Simulation summary

* CaRhSb2(100) surface in P4/nmm, #129, 8.6 Å thin film: vdW-DF3-opt1 (remark: doubtful) DOS within ~0.2 eV of E_F 0.312 states/eV per atom
* SrCa4Au2 in P21/m, (001) surface, 8.1 Å film: AM05 E_vac − E_F 1.36 eV
* InAl5Sb6 in P3m1, #156, neutral missing Al atom (v_Al) (site 1 of 5), 48-atom simulation cell, with respect to the elemental phases: r2SCAN (remark: doubtful) formation energy 2.74 eV
* CaPd4Al6 in P-6m2, Ni substituting for Pd (9-fold site), 1 in 12: M06-SX DOS within ~0.4 eV of E_F 0.247 states/eV per atom
* WMo3N2 in P-4m2, #115: r2SCAN a-axis length 4.226 Å, unit-cell parameter c 8.086 Å
* CaRh3Sn2 in P6mm, #183, Ta on the Ca site (Ta_Ca), 1-in-6 replacement: AM05 (remark: doubtful: it includes the strain energy of another functional's geometry) substitution energy E_sub 1.77 eV
* Co2Ag2Cu3 in C2/m, #12: optPBE-vdW net spin moment 0.45 μ_B/atom
* TiIrCoSi in F-43m, (110) surface, 4.2 Å film: PBEsol (remark: not the ground state) E_surf 1.86 J m⁻²
* wolframite-type ScTaO4 in P2/c, #13, Br on the O site (Br_O) (next to 2 Sc and 1 Ta), 1-in-16 replacement: optB88-vdW (remark: doubtful: it includes the strain energy of another functional's geometry) substitution energy E_sub 6.10 eV
* PtSbSe in Pmn21, #31: r2SCAN DOS within ~0.2 eV of E_F 0.486 states/eV per atom
* thortveitite (Sc2Si2O7) in C2/m, Pd substituting for Sc, 1 in 8: r2SCAN+rVV10 cell spin magnetic moment 1 Bohr magnetons, largest atomic spin magnetic moment 0.647 Bohr magnetons
* V3Ru4Ni in I4/mmm, #139: r2SCAN volume 13.0 Å3/atom
* Ga2Al2BP5 in Cm, #8: HSE06 median energy of optical transitions 5.680 eV
* Ti4NbCo5(101) surface in P4/mmm, #123, 11.4 Å thin film: r2SCAN net spin moment 0.55 μ_B/atom
* TiRu5Si4 in P4/mmm, #123: GAM DOS within ~0.2 eV of E_F 0.211 states/eV per atom
* MgSnN2(110) surface in I-42d, #122, 5.1 Å thin film: TPSS ionization potential (IP) 4.77 eV
* La4PSe3 in I4/mmm, #139: vdW-DF3-opt1 heat of formation -1.97 eV atom⁻¹
* Sr6Pt2Pd in P-31m, (10-10) surface, 12.7 Å film: LDA (remark: doubtful: it includes the strain energy of another functional's geometry) E_surf 0.86 J m⁻²
* WAl12 in Im-3, #204, Si on the Al site (Si_Al), 1-in-24 replacement: r2SCAN+SOC (remark: doubtful) substitution energy E_sub 0.25 eV
* Hf2Ti2Cr3N7 in R3m, #160: BEEF-vdW DOS within ~0.4 eV of E_F 0.310 states/eV per atom, DOS spin polarization near E_F -32.84 %, largest atomic spin magnetic moment 2.226 Bohr magnetons
* HfZrSe3Te in Pm, neutral Se-on-Te antisite (next to 1 Hf and 2 Zr), 24-atom cell, from the pure elements: r2SCAN+rVV10 (remark: doubtful: it includes the strain energy of another functional's geometry) formation energy -0.82 eV
* TiWNiCu in P4mm, Zr substituting for Ti, 25% Zr: WC (remark: doubtful: the average over energy may be far from the value at the Fermi level itself, and can even change the other way) DOS within ~0.4 eV of E_F 0.886 states/eV per atom
* ZrTi3Au4 in P4mm, neutral Ti vacancy (next to 6 Au, 6 Ti and 2 Zr), 32-atom cell: BEEF-vdW DOS within ~0.4 eV of E_F 0.738 states/eV per atom
* Mo2S2SeTe, As on the S site (As_S) (site 2 of 2) in a sheet, 25% As doping: r2SCAN+rVV10 (remark: doubtful) E_vac − E_F 5.26 eV